- polar orthorhombic (Pca21) HfO2 with Ba on 3.12% of the cation sites and Mo on 3.12% of the cation sites, stress-free, one quasi-random Hf30BaMoO64 cell: PBEsol (remark: not checked against measurements) lattice parameter a 5.252 Å, cell length b 5.043 Å, cell parameter c 5.070 Å
- Zn<sub>0.67</sub>Mg<sub>0.33</sub>O:Hf with compensating cation vacancies, layered hexagonal with the layers fixed flat, cation-site fractions 4.17% Hf and 4.17% vacant, zero stress, one Zn<sub>28</sub>Mg<sub>16</sub>Hf<sub>2</sub>O<sub>48</sub> special quasirandom structure (SQS): PBEsol (remark: not checked against measurements) lattice parameter a 3.453 Å, cell parameter c 4.394 Å